DFT results

| crystal | system | functional | remark | result |
|---|---|---|---|---|
| adlayer of Me-amd on Si-terminated CoSi2(111) | 1.49 nm² cell, Me-amd: N,N'-dimethylacetamidinate | r²SCAN+rVV10//rev-vdW-DF2 | not checked against measurements; at best metastable in rev-vdW-DF2; a forced packing, past saturation | adlayer energy of formation normalized per adsorbate, 4.7 adsorbates per nm², reference gases CH₄, NH₃ and H₂ 4.90 eV |
| the reaction Mo(N(CH3)2)2(NH3)* → Mo(N(CH3)2)2(NH2)* + H* on Mo/N-terminated β-Mo2N(001) | - | rev-vdW-DF2 | the barrier may be too low, as DFT didn't follow the whole path | length of the breaking N-H bond in the transition state 1.48 Å; magnitude of the imaginary frequency at the transition state in the rigid-slab approximation 1127 cm-1; net charge on the adsorbate at the saddle point (Bader partitioning) -0.44 e; ZPVE correction to the forward barrier height -0.17 eV |
| silicon dangling bond back-bonded to three silicon atoms near the interface of Al₂O₃ with Si(001) | 0.9 Å into the Si from interface 1, the upper (001) face of Si against Al2O3, total charge +1, reaction: Si-H + H in a bond of the channel → bare Si + H2 | HISS | one path at one site in one model; an end point may not be fully relaxed; more than one step, with one saddle converged; the same calculation in HSE06 missed its lab check | energy of the activated complex (ref. neutral DB alone, H₂(g) and one hole at the Si VB edge) 0.18 eV |
| gas-phase reaction SiCl3(NEtMe) → SiCl3(NHMe) + C2H4 | - | CCSD(T)//PBE0-D3(BJ) | not checked against measurements | ΔH‡ (298 K), one step 305.4 kJ mol⁻¹ |
| SiO₂(101) surface in the α-cristobalite phase with a silanol number of 4.9 OH/nm² (single silanols) | etch step (*O)SiF3 + HF(g) → *OH + SiF4(g) (HF breaking the last Si-O back bond), 1.63 nm² surface cell | transition-state theory on r²SCAN+rVV10 | this method missed its lab check on barriers | log10 of the reaction rate per free site in s⁻¹ from the gas phase at 1 Torr and 25 °C -6.6; log10 of the reaction rate per free site in s⁻¹ from the gas phase at 1 Torr and 250 °C -2.9; log10 of the reaction rate per free site in s⁻¹ from the gas phase at 1 Torr and 600 °C -0.8; log10 of the rate constant in s⁻¹ for reaction from the adsorbed state at 25 °C -6.6; log10 of the rate constant in s⁻¹ for reaction from the adsorbed state at 250 °C 1.5; log10 of the rate constant in s⁻¹ for reaction from the adsorbed state at 600 °C 5.8 |
| amorphous In-Ga-Zn oxide (In:Ga:Zn = 1:1:2) | O atom (bonded to 1 Ga and 2 Zn; to 1 Ga and 3 Zn without the defect; 2.71 Å from the defect) at an O vacancy (charge +2; the missing O was bonded to 1 Ga and 2 Zn; nearest metals Zn at 1.9 Å, Zn at 2.1 Å, Ga at 2.6 Å, Ga at 3.1 Å and Zn at 3.2 Å) | r²SCAN | such values missed their lab check; a learned potential made the glass | oxygen-17 quadrupolar coupling C_Q -2.97 MHz; η (EFG) 0.59 |
| amorphous HfO₂ with 6.7 OH/nm² | MoO2Cl2 adsorbed on a full inhibitor layer of butanethiol (bound by BuSH + OH* → C4H9S* + H2O; 3.3 per nm²), less one molecule per cell,, 1.19 nm² supercell | r²SCAN+rVV10 | one patch of a glass that a learned potential made | closest Cl···H contact, Cl of the molecule to H of the surface 2.33 Å; closest O···H contact, O of the molecule to H of the surface 1.90 Å; closest Mo···O contact, Mo of the molecule to O of the surface 2.14 Å; precursor Mo height relative to the top of the undisturbed layer (highest heavy atom) -0.1 Å; net Bader charge of the adsorbed molecule -0.15 e |
| clean W(110) | Si2Cl6 adsorbed on a full inhibitor layer of butanethiol (bound by BuSH → C4H9* + S* + ½ H2; 2.7 per nm²), less one molecule per cell,, 1.48 nm² supercell | r²SCAN+rVV10 | not checked against measurements | energy change on adsorption of the intact molecule (negative if bound) -0.71 eV |